According to PBE+D3(BJ), ordered InSe0.75S0.25 (space group P3m1) has an electron effective mass of 0.09 electron masses.
At the r²SCAN level, Rb2LaLuS4 (space group C2/m) (remark: doubtful) shows an electron effective mass of 0.62 electron masses.
According to r²SCAN, TiS2 (titanium disulfide) (space group Pca2_1) (on the lattice of HfS2) has an electron effective mass of 1.94 electron masses. In experiments on TiS2 (C6 (CdI2 type), P-3m1), the electron mass is 1.5 m_e (9e+20 carriers per cm³, 298 K, n-type, slightly Ti-rich).
According to GGA-PBE, MgCdIn4S8 (space group F-43m) has an electron effective mass of 0.13 electron masses.
According to LDA, Mg2ZnO3 (space group P-3m1) has an electron effective mass of 0.31 electron masses.
At the GGA-PBE level, cubic lanthanum aluminate (space group Pm-3m) (+2.25% shear strain between [001] and [110]) shows an electron effective mass of 0.59 electron masses.
At the GFN1-xTB (tight binding) level, ordered Ge0.6Si0.4 (space group R3m) (remark: doubtful: the gap is so narrow that the bands may be inverted) shows an electron effective mass of 0.31 electron masses.
According to GGA-PBEsol, Ga5P2As2Sb (space group Cm) has an electron effective mass of 0.05 electron masses.
According to WC, Sr2ZrSnO6 (space group Pmm2) has an electron effective mass of 0.31 electron masses.
According to LDA+U, Cd2MgWO6 (space group I4/m) has an electron effective mass of 0.33 electron masses.
According to GGA-PBEsol, CaSrHf2O6 (space group Amm2) has an electron effective mass of 0.55 electron masses.
At the LDA level, Ga2AlN3 (space group P3m1) (+4.5% shear strain between [1-100] and [0001]) shows an electron effective mass of 0.20 electron masses.
At the r²SCAN level, B-Nb2O5 (space group C2/c) (-1.6% uniaxial strain along [010]) shows an electron effective mass of 1.23 electron masses. When Nb2O5 (α) is measured, the electron mass is 4 m_e (oxygen-deficient, n-type, Seebeck effect).
According to GGA-PBEsol, Au3TaS2Te2 (space group Cmm2) has an electron effective mass of 0.24 electron masses.
At the PBE+D3 level, MgCl2 (magnesium chloride) (space group P4_2/mnm) (+1% biaxial strain in the (001) plane) shows an electron effective mass of 0.36 electron masses.
At the LDA level, ordered Ta1.5Nb0.5O5 (space group Pm) (+3.6% biaxial strain in the (001) plane) shows an electron effective mass of 1.19 electron masses.